At the r2SCAN level, the SiO2/Si0.75Ge0.25(001) heterojunction with an interfacial F interstitial (areal density 1.66 × 10¹⁴ cm⁻²) (remark: another sort of site lies lower; energies inside the insulator are largely the cost of charging the slab; a lone dopant may differ; an idealized interface; this method failed its lab check) shows an interstitial site energy in the bulk-like region of Si0.75Ge0.25, referenced to the main interfacial site of 1.57 eV, a ΔE(X_O, interface) vs. main interface site of -0.26 eV, an energy of an interstitial at the interface relative to the main interface site of 0.00 eV, an interstitial site energy in the bulk-like region of SiO2, referenced to the main interfacial site of 2.27 eV and a substitutional impurity energy on the oxygen site in the bulk region of SiO2, referenced to the principal interface site of 0.81 eV.
According to r2SCAN, the Si0.5Ge0.5/Si(110) heterojunction with S on an interfacial Ge or Si site (areal density 1.19 × 10¹⁴ cm⁻²) (remark: the alloy is an ordered stand-in) has a relative energy E_rel at the germanium site in the 1st atomic plane of Si0.5Ge0.5 (main interface site taken as zero) of 0.00 eV, an energy of an interstitial at the interface relative to the main interface site of -0.04 eV, an energy at the Ge site in the second atomic layer of Si0.5Ge0.5 relative to the main interface site of 0.02 eV, a substitutional impurity energy on the germanium site in the bulk region of Si0.5Ge0.5, referenced to the principal interface site of -0.03 eV, a substitutional impurity energy on the silicon site in the bulk region of Si0.5Ge0.5, referenced to the principal interface site of 0.10 eV and an interstitial site energy in the bulk-like region of Si0.5Ge0.5, referenced to the main interfacial site of -0.04 eV.
According to r2SCAN, zinc occupying the germanium site at the interface of GaAs grown on (110)-oriented germanium (areal density 1.46 × 10¹⁴ cm⁻²) has a relative energy E_rel on an interior Ge lattice site (main interface site taken as zero) of 0.16 eV, a relative energy when replacing Ge in the 4th Ge atomic layer (main interface site taken as zero) of 0.16 eV, an E_rel (substitutional, Ge atomic layer 2, main interface site = 0) of 0.15 eV and an energy with respect to the main interfacial site when replacing Ge in the first atomic layer of germanium of 0.00 eV.
According to r2SCAN, interstitial F at the NiSi2(001)/Si(001) interface (areal density 1.69 × 10¹⁴ cm⁻²) (remark: another sort of site lies lower; an idealized interface; this method failed its lab check) has an interstitial site energy in the bulk-like region of Si, referenced to the main interfacial site of 1.08 eV, an energy of an interstitial at the interface relative to the main interface site of 0.00 eV, a ΔE(X_Ni, interface) vs. main interface site of 0.01 eV, an interstitial site energy in the bulk-like region of NiSi2, referenced to the main interfacial site of 2.34 eV and a substitutional impurity energy on the silicon site in the bulk region of NiSi2, referenced to the principal interface site of 1.35 eV.
According to r2SCAN, Be substituting for Al, Ga or In at the In0.5Al0.5P/In0.5Ga0.5P(001) interface (areal density 1.55 × 10¹⁴ cm⁻²) has a relative energy E_rel at the aluminum site in the 1st atomic plane of In0.5Al0.5P (main interface site taken as zero) of 0.10 eV, a substitutional impurity energy on the indium site in the bulk region of In0.5Al0.5P, referenced to the principal interface site of 0.29 eV and a substitutional impurity energy on the aluminum site in the bulk region of In0.5Al0.5P, referenced to the principal interface site of 0.19 eV.
At the HSE06 level, the Si0.5Ge0.5/Si(111) heterojunction with Al on an interfacial Ge or Si site (areal density 1.95 × 10¹⁴ cm⁻²) (remark: the alloy is an ordered stand-in) shows a relative energy E_rel on an interior Si lattice site (main interface site taken as zero) of 0.34 eV, an energy at the Si site in the second atomic layer of Si0.5Ge0.5 relative to the main interface site of 0.00 eV and a substitutional impurity energy on the silicon site in the bulk region of Si0.5Ge0.5, referenced to the principal interface site of -0.03 eV.
At the HSE06 level, O in place of N at the interface of Pt(311) on GaN(10-10) (2.02×10¹⁴ per cm²) (remark: a lone dopant may differ; an idealized interface; the same calculation in r2SCAN failed its lab check on Si and Ge) shows a substitutional impurity energy on the nitrogen site in the bulk region of GaN, referenced to the principal interface site of 1.89 eV, an energy on the N site in the third GaN atomic layer relative to the main interface site of 0.51 eV and an energy at the N site in the second atomic layer of GaN relative to the main interface site of 0.00 eV.
According to HSE06, Si→Ga substitution at the Y3Si5(0001)/Si(111) junction interface (areal density 1.3 × 10¹⁴ cm⁻²) (remark: a nearly equal site gives another shift; an idealized interface; the same calculation in r2SCAN failed its lab check) has a relative energy E_rel on an interior Si lattice site (main interface site taken as zero) of 1.00 eV, an energy at the substitutional site in the third Si atomic layer relative to the main interface site of 0.40 eV, an E_rel (substitutional, Si atomic layer 2, main interface site = 0) of 0.00 eV, an energy at the Si site in the second atomic layer of Y3Si5 relative to the main interface site of 0.05 eV and a substitutional impurity energy on the silicon site in the bulk region of Y3Si5, referenced to the principal interface site of -0.07 eV.